Simulation summary

[r2SCAN+rVV10] amorphous SiO2 with 4.1 OH per nm², reaction O-H* + MoO2Br2 → O-MoOBr2(OH)*, 1.45 nm² cell (remark: one patch of a glass that a learned potential made; the slab has a lower form): H-O distance at the transition state (a bond that the reaction forms) = 1.27 Å, Mo-O distance at the transition state (a bond that the reaction forms) = 2.04 Å, O-H distance at the transition state (a bond that the reaction breaks) = 1.14 Å, lower bound on the transition state's imaginary frequency = 308 cm-1